formula & space group & case & theory & calculated band-gap energy [eV] \\
\hline
tetragonal SnSi2Ge3 & I-4m2, no. 119 & - & DFT-HSE06 & 0.8 \\
orthorhombic SnGe & Pmna, no. 53 & ε_biax = +0.5% in the (001) plane & DFT-PBEsol & 0.0 \\